Simulation summary

hybrid DFT (HSE06) run on rhombohedral LaOF [R-3m] finished: computed band gap = 6.02 eV
DFT-PBEsol run on alpha-CaF2, -1% biaxial strain parallel to (001) finished: mean electron mass = 0.54 electron masses